compound; symmetry; functional; phonon cutoff energy [meV]
Ti6CN5; C2/m; DFT (r2SCAN); 86